Relaxed structures from a DFT study of these cases:
- trichloro(cyclopentadienyl)hafnium adsorbed on a full inhibitor layer of acetylacetone (enol) (bound by Hacac + OH* → C5H7O2* + H2O; 3.3 per nm²) on amorphous HfO2 with 6.7 OH per nm²
- the reaction [C5H7O2]* + HfCpCl3 → Cl* + [C5H7O2]Hf(C5H5)Cl2* (HfCpCl3 = trichloro(cyclopentadienyl)hafnium) at a full inhibitor layer of acetylacetone (enol) (bound by Hacac + OH* → C5H7O2* + H2O; 3.3 per nm²) on amorphous HfO2 with 6.7 OH per nm²
- the reaction O-H* + HfCpCl3 → O-Hf(C5H5)Cl2* + HCl (HfCpCl3 = trichloro(cyclopentadienyl)hafnium) at a full inhibitor layer of acetylacetone (enol) (bound by Hacac + OH* → C5H7O2* + H2O; 3.3 per nm²) on amorphous HfO2 with 6.7 OH per nm²
- the reaction O-H* + HfCpCl3 → O-HfCl3* + CpH (HfCpCl3 = trichloro(cyclopentadienyl)hafnium) at a full inhibitor layer of acetylacetone (enol) (bound by Hacac + OH* → C5H7O2* + H2O; 3.3 per nm²) on amorphous HfO2 with 6.7 OH per nm²
- trichloro(cyclopentadienyl)hafnium adsorbed on a full inhibitor layer of acetylacetone (enol) (bound by Hacac + OH* → C5H7O2* + H2O; 3.3 per nm²), less one molecule per cell, on amorphous HfO2 with 6.7 OH per nm²
- the reaction O-H* + HfCpCl3 → O-Hf(C5H5)Cl2* + HCl (HfCpCl3 = trichloro(cyclopentadienyl)hafnium) at a full inhibitor layer of acetylacetone (enol) (bound by Hacac + OH* → C5H7O2* + H2O; 3.3 per nm²), less one molecule per cell, on amorphous HfO2 with 6.7 OH per nm²
- the reaction [C5H7O2]* + HfCpCl3 → Cl* + [C5H7O2]Hf(C5H5)Cl2* (HfCpCl3 = trichloro(cyclopentadienyl)hafnium) at a full inhibitor layer of acetylacetone (enol) (bound by Hacac + OH* → C5H7O2* + H2O; 3.3 per nm²), less one molecule per cell, on amorphous HfO2 with 6.7 OH per nm²
- the reaction O-H* + HfCpCl3 → O-HfCl3* + CpH (HfCpCl3 = trichloro(cyclopentadienyl)hafnium) at a full inhibitor layer of acetylacetone (enol) (bound by Hacac + OH* → C5H7O2* + H2O; 3.3 per nm²), less one molecule per cell, on amorphous HfO2 with 6.7 OH per nm²

They can include metastable forms and reference structures, such as a clean host or a free molecule. Learned potentials proposed many of the starting structures, and made any amorphous part.

A slab (C20H38Hf28O67), relaxed in r2SCAN+rVV10 with the first 49 atoms held:
153
Lattice="11.0452 0 0 -0.3012 10.8186 0 0 0 30" pbc="T T F"
H 3.936 6.808 6
O 4.147 7.473 6.655
H 0.503 1.544 7.021
H 2.618 3.776 7.005
O 1.034 0.885 7.479
O 1.971 3.436 7.627
H 6.892 8.544 7.691
O 1.544 9.102 7.87
O 9.528 8.735 8.066
Hf 3.057 7.979 8.209
H 4.377 10.627 8.22
O 2.018 6.307 8.3
O 4.565 9.685 8.312
O 6.901 8.257 8.61
Hf -0.088 9.996 8.559
O 10.165 4.413 8.75
Hf 2.333 1.742 8.914
O 4.261 1.958 8.916
Hf 1.026 4.792 8.981
H 6.879 6.044 8.958
O 9.872 0.572 9.287
O 6.962 5.309 9.578
O 7.571 2.533 9.751
Hf 8.725 8.243 9.782
O 1.72 0.124 9.932
Hf 5.617 9.168 10.042
O 1.548 3.061 10.13
Hf 8.717 4.309 10.109
O 3.958 7.954 10.117
Hf 5.618 2.347 10.356
O 9.403 6.454 10.389
O 10.53 9.066 10.431
O 5.564 0.263 10.567
Hf 8.797 1.012 10.78
O 7.66 9.826 10.836
O 0.983 5.385 10.872
O 5.046 4.194 10.951
O 6.887 7.56 10.973
O 9.74 2.813 11.216
Hf 6.206 5.764 11.69
O 1.466 8.172 11.661
Hf 0.733 10.249 11.7
Hf -0.152 6.857 11.828
Hf 0.517 3.438 11.92
O 7.726 4.499 11.956
O 4.279 2.079 12.061
O 6.846 1.814 12.203
Hf 3.387 7.977 12.179
O 5.192 9.052 12.168
O 9.983 0.18 12.239
O 1.016 1.497 12.364
O 4.189 6.153 12.359
O 10.271 5.044 12.569
O 2.796 10.188 12.603
Hf 5.184 0.313 12.686
Hf 4.037 3.965 12.807
O 9.405 8.125 12.771
Hf 7.355 8.698 12.776
O 2.038 4.093 13.147
O 6.802 6.864 13.492
Hf 7.424 3.169 13.6
O 5.788 4.31 13.616
O 6.669 10.44 13.586
O 0.448 9.923 13.704
O 0.405 6.862 13.876
Hf 10.733 1.071 13.969
O -0.078 3.15 14.163
O 8.819 1.738 14.304
O 3.041 8.136 14.294
Hf 10.248 5.127 14.541
O 4.387 0.22 14.626
O 3.766 2.813 14.612
Hf 10.129 8.612 14.691
Hf 2.235 10.131 14.699
O 8.289 4.738 14.758
O 7.943 8.704 14.875
Hf 1.852 3.332 15.048
O 1.498 1.247 15.111
O 6.527 1.82 15.141
O 3.252 5.356 15.111
Hf 7.906 0.158 15.3
H 4.967 7.108 15.291
O 9.628 10.5 15.326
Hf 7.531 6.666 15.429
Hf 1.829 6.864 15.367
O 9.574 6.819 15.547
O 0.785 4.992 15.797
O 0.958 8.678 15.815
Hf 4.751 1.759 15.963
O 5.462 6.7 16.025
O 5.469 3.73 16.589
O 6.038 10.225 16.599
H 6.412 3.962 16.674
Hf 4.161 5.246 16.834
O 3.229 0.243 16.861
O 2.933 3.375 16.991
O 7.423 5.292 17.132
O 8.505 0.802 17.344
O 2.674 6.712 17.256
H 0.609 0.079 17.397
O 7.965 7.839 17.358
H 4.083 8.939 17.526
H 2.543 3.118 17.834
H 8.844 3.08 17.792
C 5.977 9.89 17.836
H 1.104 9.439 17.895
C 2.622 0.346 17.995
O 5.179 1.669 18.099
C 8.302 5.109 18.05
C 1.007 10.498 18.142
H 2.308 6.693 18.182
C 8.835 7.465 18.198
H 5.354 7.926 18.175
C 4.912 8.924 18.229
H 9.7 9.407 18.316
C 8.211 0.406 18.514
C 9.094 6.128 18.539
C 8.418 3.725 18.569
H 7.422 3.318 18.775
C 6.856 10.36 18.805
O 4.421 5.464 18.905
C 9.625 8.509 18.923
C 3.153 1.029 19.094
C 4.441 1.583 19.119
H 0.605 10.623 19.144
H 10.616 8.124 19.167
H 4.56 9.09 19.247
H 9.969 1.369 19.281
H 9.87 5.91 19.26
H 9.043 3.679 19.458
O 1.662 6.489 19.625
C 9.069 0.888 19.657
H 6.613 6.69 19.766
H 6.714 10.035 19.828
H 9.118 8.762 19.859
H 2.583 1.011 20.012
C 4.631 5.993 20.061
H 9.343 0.055 20.305
H 8.516 1.601 20.27
H 5.174 3.184 20.277
C 5.009 2.111 20.401
H 6.527 5.063 20.391
C 6.072 6.052 20.471
H 5.984 1.649 20.575
C 2.259 6.624 20.707
C 3.666 6.485 20.921
H 4.359 1.941 21.257
H 6.208 6.437 21.48
H 0.548 7.532 21.623
H 4.027 6.799 21.892
C 1.423 6.958 21.925
H 1.072 6.024 22.373
H 1.986 7.5 22.685

A slab (C20Cl3H37Hf29O66), relaxed in r2SCAN+rVV10 with the first 49 atoms held:
155
Lattice="11.0452 0 0 -0.3012 10.8186 0 0 0 32.5" pbc="T T F"
H 3.936 6.808 6
O 4.147 7.473 6.655
H 0.503 1.544 7.021
H 2.618 3.776 7.005
O 1.034 0.885 7.479
O 1.971 3.436 7.627
H 6.892 8.544 7.691
O 1.544 9.102 7.869
O 9.528 8.735 8.066
Hf 3.057 7.979 8.209
H 4.377 10.627 8.22
O 2.018 6.307 8.3
O 4.565 9.685 8.312
O 6.901 8.257 8.61
Hf -0.088 9.996 8.559
O 10.165 4.413 8.75
Hf 2.333 1.742 8.914
O 4.261 1.958 8.916
Hf 1.026 4.792 8.981
H 6.879 6.044 8.958
O 9.872 0.572 9.287
O 6.962 5.309 9.578
O 7.571 2.533 9.751
Hf 8.725 8.243 9.782
O 1.72 0.124 9.932
Hf 5.617 9.168 10.042
O 1.548 3.061 10.13
Hf 8.717 4.309 10.109
O 3.958 7.954 10.117
Hf 5.618 2.347 10.356
O 9.403 6.454 10.389
O 10.53 9.066 10.431
O 5.564 0.263 10.567
Hf 8.797 1.012 10.78
O 7.66 9.826 10.836
O 0.983 5.385 10.872
O 5.046 4.194 10.951
O 6.887 7.56 10.973
O 9.74 2.813 11.216
Hf 6.206 5.764 11.69
O 1.466 8.172 11.661
Hf 0.733 10.249 11.7
Hf -0.152 6.857 11.828
Hf 0.517 3.438 11.92
O 7.726 4.499 11.956
O 4.279 2.079 12.061
O 6.846 1.814 12.203
Hf 3.387 7.977 12.179
O 5.192 9.052 12.168
O 9.976 0.178 12.258
O 1.012 1.496 12.355
O 4.185 6.155 12.379
O 10.287 5.046 12.596
O 2.797 10.202 12.606
Hf 5.133 0.314 12.681
Hf 7.367 8.683 12.746
Hf 4.057 3.936 12.819
O 9.416 8.114 12.775
O 2.068 4.102 13.156
O 6.807 6.869 13.478
O 6.668 10.458 13.491
Hf 7.423 3.198 13.587
O 5.797 4.374 13.599
O 0.442 9.921 13.722
O 0.397 6.865 13.912
Hf 10.759 1.084 13.978
O -0.038 3.159 14.181
O 8.846 1.783 14.276
O 2.998 8.11 14.266
O 3.848 2.772 14.615
Hf 10.258 5.142 14.579
O 4.413 0.17 14.662
Hf 10.124 8.62 14.709
Hf 2.234 10.12 14.739
O 8.289 4.77 14.76
O 7.939 8.745 14.82
Hf 7.869 0.187 15.123
O 1.53 1.228 15.082
O 6.525 1.929 15.054
Hf 1.923 3.326 15.06
H 5.053 6.276 15.051
O 3.222 5.255 15.315
Hf 7.503 6.674 15.424
Hf 1.862 6.846 15.382
O 9.596 10.54 15.389
O 9.554 6.863 15.616
O 0.785 4.981 15.84
O 0.964 8.652 15.847
O 5.483 6.335 15.923
Hf 4.83 1.673 16.043
O 6.214 10.812 16.643
H 6.473 3.917 16.792
O 3.155 0.082 16.864
O 3.042 3.104 16.926
O 5.544 3.652 16.88
H 6.058 9.927 16.993
Hf 4.138 5.113 17.076
H 0.519 0.481 17.158
O 7.711 5.329 17.208
O 7.426 7.995 17.212
O 2.758 6.797 17.296
H 0.584 9.68 17.642
H 2.679 2.926 17.804
C 2.459 0.264 17.942
C 0.716 10.721 17.941
H 2.628 7.408 18.022
O 5.072 1.49 18.249
C 8.169 7.953 18.239
H 9.147 9.826 18.174
C 8.307 5.51 18.31
H 9.39 3.698 18.545
O 5.177 6.28 18.625
C 8.661 6.771 18.804
H 0.559 0.099 18.908
C 8.494 9.28 18.863
O 3.199 4.496 18.978
H 7.588 9.881 18.972
C 2.997 0.806 19.11
H 7.736 3.635 19.137
C 8.628 4.265 19.088
C 4.308 1.303 19.226
H 5.471 8.702 19.611
H 9.263 6.832 19.7
C 4.849 6.683 19.779
H 9.006 9.188 19.82
H 2.365 0.815 19.988
Cl 0.92 7.996 20.015
H 8.989 4.476 20.094
C 3.083 5.022 20.13
H 6.656 7.639 20.347
C 5.59 7.873 20.314
H 1.06 4.543 20.526
C 4.847 1.674 20.581
H 5.035 2.752 20.6
C 3.845 6.099 20.569
H 5.811 1.18 20.725
C 2.032 4.411 21.01
H 2.202 3.334 21.085
H 5.235 8.175 21.298
H 4.173 1.402 21.392
H 3.655 6.512 21.55
Cl 0.098 0.251 21.792
H 10.553 5.996 21.928
H 2.012 4.849 22.006
H 8.708 7.941 22.005
Hf 0.645 8.913 22.13
C 10.503 6.791 22.655
C 9.532 7.821 22.694
Cl 2.82 9.27 22.923
C 0.38 7.02 23.701
C 9.843 8.675 23.781
H 1.258 6.432 23.919
H 9.302 9.565 24.058
C -0.03 8.186 24.4
H 0.485 8.635 25.235

A slab (C20Cl3H37Hf29O66), relaxed in r2SCAN+rVV10 with the first 49 atoms held:
155
Lattice="11.0452 0 0 -0.3012 10.8186 0 0 0 32.5" pbc="T T F"
H 3.936 6.808 6
O 4.147 7.473 6.655
H 0.503 1.544 7.021
H 2.618 3.776 7.005
O 1.034 0.885 7.479
O 1.971 3.436 7.627
H 6.892 8.544 7.691
O 1.544 9.102 7.869
O 9.528 8.735 8.066
Hf 3.057 7.979 8.209
H 4.377 10.627 8.22
O 2.018 6.307 8.3
O 4.565 9.685 8.312
O 6.901 8.257 8.61
Hf -0.088 9.996 8.559
O 10.165 4.413 8.75
Hf 2.333 1.742 8.914
O 4.261 1.958 8.916
Hf 1.026 4.792 8.981
H 6.879 6.044 8.958
O 9.872 0.572 9.287
O 6.962 5.309 9.578
O 7.571 2.533 9.751
Hf 8.725 8.243 9.782
O 1.72 0.124 9.932
Hf 5.617 9.168 10.042
O 1.548 3.061 10.13
Hf 8.717 4.309 10.109
O 3.958 7.954 10.117
Hf 5.618 2.347 10.356
O 9.403 6.454 10.389
O 10.53 9.066 10.431
O 5.564 0.263 10.567
Hf 8.797 1.012 10.78
O 7.66 9.826 10.836
O 0.983 5.385 10.872
O 5.046 4.194 10.951
O 6.887 7.56 10.973
O 9.74 2.813 11.216
Hf 6.206 5.764 11.69
O 1.466 8.172 11.661
Hf 0.733 10.249 11.7
Hf -0.152 6.857 11.828
Hf 0.517 3.438 11.92
O 7.726 4.499 11.956
O 4.279 2.079 12.061
O 6.846 1.814 12.203
Hf 3.387 7.977 12.179
O 5.192 9.052 12.168
O 9.976 0.18 12.26
O 1.014 1.497 12.36
O 4.185 6.154 12.38
O 10.287 5.043 12.597
O 2.797 10.203 12.607
Hf 5.13 0.314 12.681
Hf 7.367 8.685 12.745
Hf 4.056 3.936 12.822
O 9.417 8.115 12.77
O 2.067 4.097 13.158
O 6.809 6.869 13.477
O 6.665 10.459 13.492
Hf 7.424 3.198 13.588
O 5.798 4.372 13.599
O 0.443 9.925 13.721
O 0.395 6.861 13.905
Hf 10.763 1.084 13.984
O -0.037 3.157 14.187
O 8.847 1.782 14.274
O 3.004 8.111 14.261
O 3.847 2.77 14.619
Hf 10.256 5.14 14.581
O 4.412 0.17 14.664
Hf 10.125 8.622 14.704
Hf 2.234 10.117 14.739
O 8.287 4.767 14.769
O 7.943 8.75 14.813
H 5.056 6.277 15.039
Hf 7.871 0.189 15.121
O 1.532 1.222 15.1
O 6.528 1.93 15.059
Hf 1.923 3.324 15.065
O 3.222 5.25 15.303
Hf 7.5 6.678 15.424
Hf 1.863 6.845 15.366
O 9.6 10.54 15.395
O 9.554 6.865 15.61
O 0.785 4.982 15.841
O 0.964 8.649 15.83
O 5.481 6.339 15.913
Hf 4.832 1.673 16.044
O 6.218 10.807 16.645
H 6.475 3.923 16.795
O 3.176 0.059 16.881
O 3.045 3.107 16.936
O 5.544 3.663 16.877
H 6.064 9.908 16.962
Hf 4.133 5.117 17.067
H 0.529 0.101 17.226
O 7.724 5.359 17.227
O 7.403 8.012 17.195
O 2.767 6.823 17.263
H 2.667 2.926 17.806
H 0.788 9.414 17.874
C 2.506 0.19 17.979
H 2.608 7.388 18.021
H 9.167 9.865 18.033
C 0.81 10.492 18.049
O 5.081 1.51 18.243
C 8.184 8 18.197
C 8.345 5.563 18.311
H 9.467 3.779 18.548
O 5.162 6.288 18.613
C 8.699 6.838 18.778
C 8.536 9.345 18.762
H 7.639 9.958 18.878
O 3.129 4.587 18.96
H 0.352 10.738 19.003
C 3.022 0.802 19.125
C 8.705 4.338 19.1
C 4.308 1.359 19.221
H 7.829 3.689 19.177
H 5.372 8.859 19.36
C 4.692 6.874 19.632
H 9.325 6.924 19.656
H 9.087 9.274 19.699
H 2.403 0.79 20.011
C 2.844 5.3 19.977
H 9.087 4.57 20.093
C 5.446 8.075 20.121
H 0.807 4.771 20.208
H 6.503 7.816 20.206
C 3.528 6.47 20.312
H 4.814 2.943 20.529
C 4.812 1.849 20.552
H 5.848 1.533 20.681
C 1.711 4.803 20.822
Cl 10.234 1.547 20.875
H 1.914 3.774 21.131
H 5.065 8.455 21.067
H 3.213 7.028 21.182
H 7.211 10.508 21.161
H 4.205 1.508 21.389
Cl 0.29 8.985 21.583
H 1.537 5.424 21.698
H 8.267 8.172 21.94
C 7.611 10.289 22.139
C 8.17 9.058 22.549
Hf 10.034 10.698 22.504
C 8.015 0.381 23.22
H 7.701 1.414 23.206
C 8.623 9.207 23.883
Cl 0.67 0.796 24.153
C 8.331 10.528 24.3
H 9.121 8.451 24.472
H 8.874 0.137 25.26

A slab (C20Cl3H37Hf29O66), relaxed in r2SCAN+rVV10 with the first 49 atoms held:
155
Lattice="11.0452 0 0 -0.3012 10.8186 0 0 0 32.5" pbc="T T F"
H 3.936 6.808 6
O 4.147 7.473 6.655
H 0.503 1.544 7.021
H 2.618 3.776 7.005
O 1.034 0.885 7.479
O 1.971 3.436 7.627
H 6.892 8.544 7.691
O 1.544 9.102 7.869
O 9.528 8.735 8.066
Hf 3.057 7.979 8.209
H 4.377 10.627 8.22
O 2.018 6.307 8.3
O 4.565 9.685 8.312
O 6.901 8.257 8.61
Hf -0.088 9.996 8.559
O 10.165 4.413 8.75
Hf 2.333 1.742 8.914
O 4.261 1.958 8.916
Hf 1.026 4.792 8.981
H 6.879 6.044 8.958
O 9.872 0.572 9.287
O 6.962 5.309 9.578
O 7.571 2.533 9.751
Hf 8.725 8.243 9.782
O 1.72 0.124 9.932
Hf 5.617 9.168 10.042
O 1.548 3.061 10.13
Hf 8.717 4.309 10.109
O 3.958 7.954 10.117
Hf 5.618 2.347 10.356
O 9.403 6.454 10.389
O 10.53 9.066 10.431
O 5.564 0.263 10.567
Hf 8.797 1.012 10.78
O 7.66 9.826 10.836
O 0.983 5.385 10.872
O 5.046 4.194 10.951
O 6.887 7.56 10.973
O 9.74 2.813 11.216
Hf 6.206 5.764 11.69
O 1.466 8.172 11.661
Hf 0.733 10.249 11.7
Hf -0.152 6.857 11.828
Hf 0.517 3.438 11.92
O 7.726 4.499 11.956
O 4.279 2.079 12.061
O 6.846 1.814 12.203
Hf 3.387 7.977 12.179
O 5.192 9.052 12.168
O 9.977 0.18 12.26
O 1.013 1.498 12.362
O 4.185 6.154 12.381
O 10.289 5.043 12.599
O 2.796 10.205 12.607
Hf 5.128 0.314 12.682
Hf 7.367 8.684 12.745
Hf 4.056 3.935 12.823
O 9.417 8.115 12.77
O 2.066 4.097 13.161
O 6.807 6.868 13.475
O 6.666 10.459 13.491
Hf 7.424 3.197 13.587
O 5.798 4.371 13.601
O 0.441 9.925 13.721
O 0.397 6.863 13.905
Hf 10.763 1.084 13.986
O -0.036 3.157 14.193
O 8.848 1.78 14.274
O 3.004 8.114 14.257
O 3.847 2.769 14.62
Hf 10.261 5.141 14.582
O 4.412 0.17 14.665
Hf 10.123 8.622 14.705
Hf 2.233 10.12 14.741
O 8.292 4.765 14.761
O 7.942 8.748 14.814
H 5.053 6.284 15.049
Hf 7.87 0.187 15.12
O 1.532 1.221 15.103
O 6.529 1.93 15.06
Hf 1.925 3.324 15.068
O 3.22 5.248 15.307
Hf 7.5 6.667 15.419
Hf 1.868 6.852 15.367
O 9.598 10.54 15.398
O 9.554 6.864 15.609
O 0.789 4.986 15.847
O 0.963 8.653 15.834
O 5.485 6.337 15.92
Hf 4.834 1.672 16.049
O 6.216 10.806 16.644
H 6.471 3.929 16.795
O 3.178 0.058 16.887
O 3.052 3.098 16.941
O 5.541 3.665 16.874
H 6.044 9.91 16.959
Hf 4.128 5.114 17.07
O 7.729 5.329 17.213
O 2.819 6.873 17.237
O 7.406 7.981 17.194
H 0.531 0.109 17.26
H 2.665 2.915 17.807
H 0.79 9.417 17.895
C 2.519 0.189 17.992
H 2.684 7.453 17.988
H 9.155 9.834 17.995
C 0.82 10.493 18.074
O 5.094 1.516 18.243
C 8.198 7.965 18.187
C 8.342 5.532 18.301
H 9.369 3.686 18.546
O 5.184 6.224 18.647
C 8.557 9.309 18.749
C 8.714 6.801 18.762
O 3.032 4.652 18.92
H 7.653 9.905 18.895
H 0.376 10.735 19.04
C 3.043 0.798 19.134
C 8.664 4.306 19.11
C 4.329 1.358 19.226
H 7.752 3.719 19.246
H 5.595 8.745 19.468
C 4.724 6.827 19.661
H 9.325 6.885 19.652
H 9.134 9.236 19.67
C 2.738 5.407 19.904
H 2.434 0.783 20.027
H 0.653 5.105 19.969
H 9.097 4.556 20.078
H 9.05 0.97 20.155
C 5.557 7.945 20.214
C 3.499 6.516 20.279
H 6.582 7.591 20.352
H 4.811 2.94 20.546
C 4.832 1.845 20.558
H 5.873 1.544 20.686
C 1.499 5.038 20.659
H 1.567 3.996 20.982
H 3.186 7.096 21.136
H 5.156 8.341 21.146
C 8.679 0.975 21.171
H 4.23 1.487 21.392
H 7.466 9.772 21.38
H 1.32 5.682 21.519
C 7.698 10.731 21.816
H 9.282 2.986 21.91
C 8.795 2.042 22.096
Cl 10.399 8.859 22.15
Cl 0.982 1.475 22.381
Hf 10.176 0.17 22.97
C 7.712 0.316 23.14
C 8.203 1.636 23.312
H 6.927 10.537 23.898
H 8.158 2.212 24.224
Cl 10.027 10.768 25.287

A slab (C15H32Hf28O66), relaxed in r2SCAN+rVV10 with the first 49 atoms held:
141
Lattice="11.0452 0 0 -0.3012 10.8186 0 0 0 30" pbc="T T F"
H 3.936 6.808 6
O 4.147 7.473 6.655
H 0.503 1.544 7.021
H 2.618 3.776 7.005
O 1.034 0.885 7.479
O 1.971 3.436 7.627
H 6.892 8.544 7.691
O 1.544 9.102 7.87
O 9.528 8.735 8.066
Hf 3.057 7.979 8.209
H 4.377 10.627 8.22
O 2.018 6.307 8.3
O 4.565 9.685 8.312
O 6.901 8.257 8.61
Hf -0.088 9.996 8.559
O 10.165 4.413 8.75
Hf 2.333 1.742 8.914
O 4.261 1.958 8.916
Hf 1.026 4.792 8.981
H 6.879 6.044 8.958
O 9.872 0.572 9.287
O 6.962 5.309 9.578
O 7.571 2.533 9.751
Hf 8.725 8.243 9.782
O 1.72 0.124 9.932
Hf 5.617 9.168 10.042
O 1.548 3.061 10.13
Hf 8.717 4.309 10.109
O 3.958 7.954 10.117
Hf 5.618 2.347 10.356
O 9.403 6.454 10.389
O 10.53 9.066 10.431
O 5.564 0.263 10.567
Hf 8.797 1.012 10.78
O 7.66 9.826 10.836
O 0.983 5.385 10.872
O 5.046 4.194 10.951
O 6.887 7.56 10.973
O 9.74 2.813 11.216
Hf 6.206 5.764 11.69
O 1.466 8.172 11.661
Hf 0.733 10.249 11.7
Hf -0.152 6.857 11.828
Hf 0.517 3.438 11.92
O 7.726 4.499 11.956
O 4.279 2.079 12.061
O 6.846 1.814 12.203
Hf 3.387 7.977 12.179
O 5.192 9.052 12.168
O 9.976 0.18 12.26
O 1.014 1.496 12.361
O 4.185 6.155 12.379
O 10.288 5.044 12.597
O 2.797 10.202 12.607
Hf 5.131 0.314 12.682
Hf 7.366 8.684 12.747
Hf 4.056 3.937 12.82
O 9.416 8.115 12.774
O 2.067 4.099 13.158
O 6.807 6.869 13.479
O 6.665 10.457 13.494
Hf 7.424 3.198 13.587
O 5.798 4.371 13.599
O 0.441 9.923 13.721
O 0.396 6.863 13.907
Hf 10.761 1.083 13.984
O -0.037 3.157 14.185
O 8.847 1.781 14.278
O 3.003 8.111 14.262
O 3.846 2.77 14.614
Hf 10.257 5.14 14.58
O 4.41 0.169 14.667
Hf 10.123 8.622 14.708
Hf 2.231 10.117 14.74
O 8.289 4.769 14.761
O 7.94 8.748 14.819
H 5.049 6.31 15.047
Hf 7.871 0.186 15.124
O 1.531 1.222 15.1
O 6.526 1.928 15.055
Hf 1.922 3.324 15.062
O 3.222 5.253 15.303
Hf 7.503 6.676 15.427
Hf 1.863 6.846 15.368
O 9.599 10.539 15.396
O 9.556 6.863 15.614
O 0.787 4.981 15.841
O 0.965 8.652 15.835
O 5.479 6.353 15.92
Hf 4.83 1.675 16.041
O 6.221 10.81 16.649
H 6.472 3.931 16.784
O 3.163 0.06 16.886
O 3.048 3.103 16.929
O 5.543 3.665 16.87
H 6.071 9.918 16.984
Hf 4.134 5.118 17.065
H 0.51 0.115 17.233
O 7.704 5.335 17.204
O 7.434 7.998 17.213
O 2.776 6.83 17.262
H 2.67 2.924 17.799
H 0.769 9.431 17.883
C 2.493 0.204 17.981
H 2.641 7.418 18.007
C 0.794 10.509 18.055
O 5.074 1.511 18.237
C 8.166 7.949 18.25
H 9.155 9.813 18.193
C 8.29 5.508 18.314
H 9.357 3.689 18.551
O 5.167 6.266 18.628
C 8.647 6.765 18.816
O 3.111 4.582 18.946
C 8.496 9.272 18.879
H 7.595 9.88 18.981
H 0.337 10.759 19.011
C 3.011 0.824 19.121
H 7.696 3.634 19.122
C 8.592 4.258 19.089
C 4.303 1.369 19.217
H 5.501 8.778 19.417
C 4.711 6.832 19.664
H 9.217 6.819 19.734
H 8.994 9.17 19.843
H 2.392 0.824 20.008
C 2.838 5.281 19.974
H 8.943 4.463 20.1
H 0.772 4.887 20.193
C 5.486 8.004 20.188
C 3.543 6.428 20.336
H 6.522 7.704 20.353
C 4.825 1.833 20.548
H 5.041 2.903 20.48
H 5.77 1.327 20.757
C 1.68 4.8 20.796
H 1.813 3.739 21.017
H 5.06 8.41 21.104
H 3.242 6.966 21.224
H 4.127 1.652 21.364
H 1.556 5.361 21.72

A slab (C15H32Hf28O66), relaxed in r2SCAN+rVV10 with the first 49 atoms held:
141
Lattice="11.0452 0 0 -0.3012 10.8186 0 0 0 30" pbc="T T F"
H 3.936 6.808 6
O 4.147 7.473 6.655
H 0.503 1.544 7.021
H 2.618 3.776 7.005
O 1.034 0.885 7.479
O 1.971 3.436 7.627
H 6.892 8.544 7.691
O 1.544 9.102 7.87
O 9.528 8.735 8.066
Hf 3.057 7.979 8.209
H 4.377 10.627 8.22
O 2.018 6.307 8.3
O 4.565 9.685 8.312
O 6.901 8.257 8.61
Hf -0.088 9.996 8.559
O 10.165 4.413 8.75
Hf 2.333 1.742 8.914
O 4.261 1.958 8.916
Hf 1.026 4.792 8.981
H 6.879 6.044 8.958
O 9.872 0.572 9.287
O 6.962 5.309 9.578
O 7.571 2.533 9.751
Hf 8.725 8.243 9.782
O 1.72 0.124 9.932
Hf 5.617 9.168 10.042
O 1.548 3.061 10.13
Hf 8.717 4.309 10.109
O 3.958 7.954 10.117
Hf 5.618 2.347 10.356
O 9.403 6.454 10.389
O 10.53 9.066 10.431
O 5.564 0.263 10.567
Hf 8.797 1.012 10.78
O 7.66 9.826 10.836
O 0.983 5.385 10.872
O 5.046 4.194 10.951
O 6.887 7.56 10.973
O 9.74 2.813 11.216
Hf 6.206 5.764 11.69
O 1.466 8.172 11.661
Hf 0.733 10.249 11.7
Hf -0.152 6.857 11.828
Hf 0.517 3.438 11.92
O 7.726 4.499 11.956
O 4.279 2.079 12.061
O 6.846 1.814 12.203
Hf 3.387 7.977 12.179
O 5.192 9.052 12.168
O 9.976 0.18 12.26
O 1.013 1.496 12.36
O 4.185 6.155 12.38
O 10.287 5.044 12.597
O 2.798 10.201 12.606
Hf 5.128 0.313 12.682
Hf 7.365 8.684 12.747
Hf 4.056 3.937 12.82
O 9.416 8.115 12.773
O 2.066 4.099 13.157
O 6.807 6.87 13.479
O 6.663 10.457 13.495
Hf 7.423 3.198 13.587
O 5.797 4.371 13.599
O 0.442 9.923 13.722
O 0.396 6.861 13.907
Hf 10.761 1.083 13.984
O -0.038 3.157 14.184
O 8.847 1.782 14.277
O 3.002 8.11 14.263
O 3.846 2.769 14.614
Hf 10.256 5.14 14.58
O 4.409 0.167 14.669
Hf 10.123 8.621 14.708
Hf 2.23 10.113 14.744
O 8.288 4.769 14.761
O 7.941 8.748 14.818
H 5.054 6.291 15.044
Hf 7.872 0.186 15.123
O 1.529 1.223 15.101
O 6.525 1.928 15.057
Hf 1.921 3.323 15.062
O 3.221 5.25 15.305
Hf 7.503 6.678 15.427
Hf 1.863 6.843 15.369
O 9.6 10.539 15.394
O 9.556 6.863 15.614
O 0.785 4.98 15.841
O 0.964 8.649 15.835
O 5.481 6.344 15.918
Hf 4.829 1.674 16.039
O 6.227 10.806 16.649
H 6.473 3.925 16.786
O 3.15 0.049 16.882
O 3.048 3.102 16.929
O 5.544 3.659 16.875
H 6.083 9.909 16.978
Hf 4.135 5.115 17.066
H 0.495 0.118 17.23
O 7.712 5.337 17.209
O 7.424 8.002 17.21
O 2.769 6.821 17.266
H 2.669 2.921 17.799
H 0.747 9.429 17.871
C 2.478 0.193 17.976
H 2.628 7.402 18.015
C 0.777 10.505 18.049
O 5.063 1.495 18.233
C 8.153 7.959 18.25
H 9.14 9.824 18.198
C 8.303 5.518 18.314
H 9.402 3.717 18.533
O 5.163 6.273 18.624
C 8.644 6.779 18.817
C 8.473 9.285 18.879
O 3.121 4.573 18.952
H 7.57 9.892 18.968
H 0.322 10.754 19.006
C 2.999 0.809 19.116
H 7.752 3.637 19.133
C 8.638 4.274 19.083
C 4.296 1.342 19.214
H 5.475 8.791 19.385
C 4.703 6.841 19.658
H 9.214 6.84 19.734
H 8.962 9.185 19.847
H 2.382 0.809 20.004
C 2.843 5.274 19.977
H 9 4.487 20.088
H 0.789 4.82 20.187
C 5.461 8.028 20.169
C 3.541 6.427 20.335
H 6.499 7.742 20.348
H 4.98 2.866 20.518
C 4.825 1.784 20.55
H 5.802 1.325 20.716
C 1.692 4.785 20.803
H 1.856 3.737 21.063
H 5.024 8.445 21.074
H 3.237 6.966 21.221
H 4.157 1.536 21.373
H 1.537 5.371 21.706
